r²SCAN+U run on CrLaSeO6 (P-31c, trigonal) (remark: without LO-TO splitting) finished: ω_max(Γ) = 733 cm⁻¹
r2SCAN run on ZrScCuS4 (Imma, orthorhombic), at 300 K finished: median mean free path Λ of thermal energy carriers = 110 nm, median speed of heat-carrying phonons = 2.9 km/s, median relaxation time of heat-carrying phonons = 28 ps